First-principles data

formula; system; theory; remark; relative energy of the upright or heaped isomer with respect to the flat-lying isomer [eV]
supported Mg_5 cluster on a single layer of MoSe2; non-reacted adsorption configuration; r2SCAN+rVV10; this method missed its lab check; 0.40
Sb cluster with 3 atoms on Rh(111); non-reacted adsorption configuration; r2SCAN+rVV10; "this method missed its lab check; the program warned about an electronic state; the slab's magnetism may be an artefact"; 3.22
Re_2/m-HfO2(-111) (clean surface); non-reacted adsorption configuration; DFT (PBEsol); "the same calculation in r2SCAN+rVV10 missed its lab check; rests on an intact structure that is metastable against reacting with the surface; the heaped form may be barely stable, or a saddle"; 0.94
a 6-atom Sb cluster on bare RuAl(110); unreacted with the surface; r2SCAN+rVV10; "this method missed its lab check; the slab's magnetism may be an artefact"; 2.73
a 3-atom Bi cluster on bare wurtzite ZnO(10-10); unreacted with the surface; DFT (PBEsol); the same calculation in r2SCAN+rVV10 missed its lab check; 0.95
adsorbed Pd5 cluster on an α-cristobalite SiO2(101) slab with areal densities of 2.4 nm⁻² for OSi(CH3)3 and 2.4 nm⁻² for OH; non-reacted adsorption configuration; rev-vdW-DF2; "the same calculation in r2SCAN+rVV10 missed its lab check; may include a change of the surface itself; an atom lies within the surface; the flat form isn't level"; -1.27
4-atom Re cluster on hydroxylated α-Al2O3(0001), with 15.3 bridging OH per nm²; non-reacted adsorption configuration; HSE06+D3(BJ)//r2SCAN+rVV10; "the same calculation in r2SCAN+rVV10 missed its lab check; the flat form isn't level"; 0.02
supported Au_4 cluster on a single layer of MoTe2; non-reacted adsorption configuration; rev-vdW-DF2; "the same calculation in r2SCAN+rVV10 missed its lab check; the flat form isn't level"; -0.29